V4Cr2Ga3N3 (C2/c) by r2SCAN meta-GGA => calculated band gap 0.00 eV
C5H8O3S2 (P2_1/c, no. 14) by HSE06 hybrid DFT => calculated band gap 4.07 eV
Sr3Pt2Cu4 (C2/m) by r2SCAN meta-GGA => calculated band gap 0.00 eV
AsOF (Cc, no. 9) by HSE06 hybrid DFT => calculated band gap 5.52 eV
Ir2Ni6Si (C2/m, no. 12) by HSE06 hybrid DFT => calculated band gap 0.00 eV
Cu(NO3)2 (Pmn21) by HSE06 hybrid DFT => calculated band gap 3.96 eV
AlCdI4 (P-1, no. 2) by HSE06 hybrid DFT => calculated band gap 3.22 eV
Lu2GeO5 (Pnma, no. 62) by HSE06 hybrid DFT => calculated band gap 5.26 eV
Ru2NiSi (P4/mmm) by HSE06 hybrid DFT => calculated band gap 0.00 eV
NaBaPtH3 (P63/mmc) by r2SCAN meta-GGA => calculated band gap 1.38 eV
NASICON-type Na4Fe2P3O12 by HSE06 hybrid DFT => calculated band gap 0.41 eV
Ag4OF (P2/m, no. 10) by HSE06 hybrid DFT => calculated band gap 0.00 eV